Q: What does a calculation of effective masses (r2SCAN on HSE06's structure, without spin-orbit coupling) give for calcite-type InBO3 (space group R-3c)?
A: The m$_h$* along the lightest direction is 1.37 m_e, the maximum eigenvalue of the hole effective-mass tensor is 4.02 m_e, the vertical energy spacing from the valence band edge to the next band below is 0.59 eV, the minimum same-k energy spacing from the lowest conduction band to the next near the conduction band minimum in r²SCAN is 3.38 eV and the smallest energy separation to the next band among states near the valence band maximum is 0.18 eV.

Task: estimate the a calculation of effective masses (r2SCAN on HSE06's structure, without spin-orbit coupling) result for Li2O (space group Fm-3m).
Answer: m$_h$* along the lightest direction 2.17 m_e, maximum eigenvalue of the hole effective-mass tensor 2.17 m_e, vertical energy spacing from the valence band edge to the next band below 0.00 eV, closest approach in energy of the next band to the lowest conduction band in the vicinity of the CBM 5.00 eV and smallest energy separation to the next band among states near the valence band maximum 0.00 eV

Task: estimate the a calculation of effective masses (r2SCAN on HSE06's structure, without spin-orbit coupling) result for Ba$_2$TeO$_5$ (space group #123).
Answer: m$_h$* along the lightest direction 1.74 m_e, maximum eigenvalue of the hole effective-mass tensor 25.89 m_e, vertical energy spacing from the valence band edge to the next band below 0.35 eV, minimum same-k energy spacing from the lowest conduction band to the next near the conduction band minimum in r²SCAN 1.82 eV and smallest energy separation to the next band among states near the valence band maximum 0.29 eV

Q: What does a calculation of effective masses (r2SCAN on HSE06+D3's structure, without spin-orbit coupling) give for cesium telluride (Cs$_2$Te) (space group #62)?
A: The m$_h$* along the lightest direction is 0.88 m_e, the maximum eigenvalue of the hole effective-mass tensor is 2.14 m_e, the vertical energy spacing from the valence band edge to the next band below is 0.18 eV, the closest approach in energy of the next band to the lowest conduction band in the vicinity of the CBM is 0.09 eV and the smallest energy separation to the next band among states near the valence band maximum is 0.01 eV.

Task: estimate the a calculation of effective masses (r2SCAN on HSE06's structure, without spin-orbit coupling) result for Ba2CdWO6 (space group C2/m).
Answer: m$_h$* along the lightest direction 0.90 m_e, maximum eigenvalue of the hole effective-mass tensor 1.05 m_e, vertical energy spacing from the valence band edge to the next band below 0.31 eV, closest approach in energy of the next band to the lowest conduction band in the vicinity of the CBM 0.40 eV and smallest energy separation to the next band among states near the valence band maximum 0.00 eV

Task: estimate the a calculation of effective masses (r2SCAN on HSE06+D3's structure, without spin-orbit coupling) result for cadmium indium selenide (CdIn$_2$Se$_4$) (space group #111).
Answer: m$_h$* along the lightest direction 0.84 m_e, maximum eigenvalue of the hole effective-mass tensor 1.20 m_e, vertical energy spacing from the valence band edge to the next band below 0.34 eV, closest approach in energy of the next band to the lowest conduction band in the vicinity of the CBM 1.26 eV and smallest energy separation to the next band among states near the valence band maximum 0.00 eV

Task: estimate the a calculation of effective masses (r2SCAN on HSE06+D3's structure, without spin-orbit coupling) result for cadmium phosphorus triselenide (Cd$_2$P$_2$Se$_6$) (space group #148).
Answer: m$_h$* along the lightest direction 0.71 m_e, maximum eigenvalue of the hole effective-mass tensor 36.53 m_e, vertical energy spacing from the valence band edge to the next band below 0.41 eV, closest approach in energy of the next band to the lowest conduction band in the vicinity of the CBM 0.80 eV, smallest energy separation to the next band among states near the valence band maximum 0.17 eV and absolute CBM offset between spin channels 0.00 eV

Task: estimate the a calculation of effective masses (r2SCAN on HSE06's structure, without spin-orbit coupling) result for SrLaCuS$_3$ (space group #62).
Answer: m$_h$* along the lightest direction 0.70 m_e, maximum eigenvalue of the hole effective-mass tensor 1.61 m_e, vertical energy spacing from the valence band edge to the next band below 0.24 eV, closest approach in energy of the next band to the lowest conduction band in the vicinity of the CBM 0.09 eV, smallest energy separation to the next band among states near the valence band maximum 0.13 eV and absolute CBM offset between spin channels 0.00 eV

Task: estimate the r2SCAN+D4 result for MoBTe$_3$ (space group #164).
Answer: m$_h$* along the lightest direction 1.30 m_e, maximum eigenvalue of the hole effective-mass tensor 1.85 m_e, vertical energy spacing from the valence band edge to the next band below 0.18 eV and mean valence-band hole mass parallel to the layers 1.30 m_e

Q: What does a calculation of effective masses (r2SCAN on HSE06+D3's structure, without spin-orbit coupling) give for 1T-HfS2 (space group P-3m1)?
A: The m$_h$* along the lightest direction is 0.27 m_e, the maximum eigenvalue of the hole effective-mass tensor is 2.47 m_e, the vertical energy spacing from the valence band edge to the next band below is 0.30 eV, the closest approach in energy of the next band to the lowest conduction band in the vicinity of the CBM is 2.84 eV and the smallest energy separation to the next band among states near the valence band maximum is 0.27 eV.

Q: What does a calculation of effective masses (r2SCAN on HSE06's structure, without spin-orbit coupling) give for monoclinic GaAlO$_3$ (space group #12)?
A: The m$_h$* along the lightest direction is 2.20 m_e, the maximum eigenvalue of the hole effective-mass tensor is 6.73 m_e, the vertical energy spacing from the valence band edge to the next band below is 0.68 eV, the closest approach in energy of the next band to the lowest conduction band in the vicinity of the CBM is 2.22 eV and the smallest energy separation to the next band among states near the valence band maximum is 0.32 eV.

Task: estimate the a calculation of effective masses (r2SCAN on HSE06's structure, without spin-orbit coupling) result for Th$_2$N$_2$Se (space group #164).
Answer: m$_h$* along the lightest direction 0.66 m_e, maximum eigenvalue of the hole effective-mass tensor 43.01 m_e, vertical energy spacing from the valence band edge to the next band below 1.69 eV, closest approach in energy of the next band to the lowest conduction band in the vicinity of the CBM 1.76 eV and smallest energy separation to the next band among states near the valence band maximum 0.65 eV